DFT (r2SCAN) run on Eu2In6Cd [P-3m1] finished: single-crystal elastic constant C13 = 33.39 GPa, single-crystal elastic constant C33 = 69.15 GPa, single-crystal elastic constant C44 = 17.40 GPa, maximum local spin moment = 6.999 μB, Poisson's ratio (Voigt–Reuss–Hill average) = 0.332, polycrystalline P-wave velocity = 3.005 km/s
DFT (r2SCAN) run on orthorhombic HfNiSi₂ [Cmcm] finished: average volume per atom = 14 Å³/atom